diamond cubic Si (Fd-3m), Sb on Si's site, charge +1, no free-carrier scattering, 1e20 defects/cm³; HSE06 (partly with r2SCAN force constants) + T-matrix and Boltzmann transport (remark: the same calculation in r2SCAN missed its lab check on dopants that give free carriers); mean phonon-defect scattering rate (1 THz) 0.36 ns⁻¹; mean phonon-defect scattering rate (1.5 THz) 2.6 ns⁻¹; mean phonon-defect scattering rate (2 THz) 17 ns⁻¹; mean phonon-defect scattering rate (3 THz) 310 ns⁻¹; mean phonon-defect scattering rate (4 THz) 85 ns⁻¹; mean phonon-defect scattering rate (6 THz) 67 ns⁻¹
Mo(HF)(NH)F3/β-Mo2N(001) (mixed Mo/N termination); rev-vdW-DF2; N-H bond length within the adsorbate 1.02 Å
gaseous OiPr, name: isopropoxyl radical; ωB97M-V//ωB97X-D3(BJ) (remark: not checked against measurements); vertical ionization energy 10.02 eV; adiabatic ionization energy (the cation is rearranged) 5.56 eV; vertical electron affinity 1.50 eV; anion vertical detachment energy 1.84 eV
amorphous Ga-Zn oxide (Ga:Zn = 2:1), O atom (bonded to 2 Ga and 1 Zn; 2.85 Å from the defect) (the higher in coupling of 2 such) at an O vacancy holding two H (charge 0; as two H on metals; the missing O was bonded to 3 Ga; nearest metals Ga at 1.6 Å, Ga at 2.2 Å, Ga at 3.1 Å, Zn at 3.2 Å and Ga at 3.3 Å); DFT (r2SCAN) (remark: such values missed their lab check; a learned potential made the glass); quadrupole coupling C_Q of ¹⁷O 5.37 MHz; field-gradient asymmetry η 0.33